Calculated properties

crystal & symmetry & theory & average volume per atom [Å3/atom] \\
\hline
Cs2LiYF6 & Fm-3m & r2SCAN meta-GGA & 17 \\